Calculated properties

compound, space group, system, method, elastic Debye temperature [K], lab value
Na, P63/mmc, -, PET-OMAD-S (machine-learned potential), 163.3, "Debye temperature = 159 K (hcp, calorimetric, low-temperature limit)"
tetragonal Mo2 Ti1, I4/mmm, -, r2SCAN meta-GGA, 433.1, -
orthorhombic Ru2 Ti1, Cmmm, -, DFT (PBEsol), 382.6, -
RuAu, P-6m2, -, r2SCAN meta-GGA, 254.4, -
tetragonal Ag1 Al2 Ti1, P4/mmm, -, r2SCAN meta-GGA, 459.0, -
CdTe, Cmc21, -, DFT (PBEsol), 157.6, "CdTe (zinc blende, F-43m): Debye temperature = 163 K (from elastic constants)"
Pb2NH, R-3m, -, vdW-DF2, 183.3, -
trigonal Ag2 Cu1 Ru1, P3m1, -, DFT (PBEsol), 309.6, -
rhombohedral K1 S2 Y1, R-3m, -, DFT (PBEsol), 346.3, -
hexagonal diamond elemental silicon, -, -, DFT (PBEsol), 621.4, "Si (phase not stated): Debye temperature = 647 K (elastic-limit (low-temperature) value, semiconducting phase)"
w-boron nitride, P63mc, under 7.5 GPa, DFT (PBEsol), 1930, "BN (wurtzite, P63mc) at ambient pressure: Debye temperature = 1400 K (300 K)"
cubic N3 Sc4 Se1, Pm-3m, -, PET-OMAD-S (machine-learned potential), 696.3, -
RbYS2, R-3m, -, DFT (PBEsol), 307.6, -
NiAs-type nickel monotelluride, -, -, DFT (PBEsol), 271.7, -
rhombohedral Ag1 C1 N1 O1, R3m, -, DFT (PBEsol), 125.9, -
AlBP2, P-4m2, -, DFT (PBEsol), 700.8, -